Calculated properties

r²SCAN on a learned potential's geometries run on an extra B atom in amorphous TiSi, mean over cells (remark: a learned potential made the glass; too high, as those sites weren't relaxed in DFT) finished: median energy of metastable sites above the most stable site = 1.66 eV
r²SCAN on a learned potential's geometries run on an extra O atom in amorphous Ti38B25N37, mean over cells (remark: a learned potential made the glass; too high, as those sites weren't relaxed in DFT) finished: median energy of metastable sites above the most stable site = 3.08 eV